First-principles data

amorphous SiO2 with 4.1 OH/nm², band of the symmetric C-H stretch of CH3 bonded to Si (one mode per cell) at the reacting site after the step O-H* + SiMe2(NMe2)2 → O-SiMe(NMe2)2* + CH4, in-plane cell area of 1.5 nm² | r2SCAN+rVV10 (remark: not checked against measurements; one small patch, and a learned potential made the glass; the product may have lower forms) | IR intensity per cell from the dynamic dipole normal to the surface: 0.7 km/mol
Si(100)-(2×1) with the dangling bond of each dimer atom saturated by H, band of the rock of CH3 bonded to Al (the 2nd highest in wavenumber of 3 such; 2 modes per cell) at the reacting site after the step Si-H* + AlMe3 → Si-AlMe2* + CH4, in-plane cell area of 1.2 nm² | DFT (PBEsol) (remark: not checked against measurements; the product may have lower forms; rough, from few k-points) | IR intensity per cell summed over both in-plane directions: 44 km/mol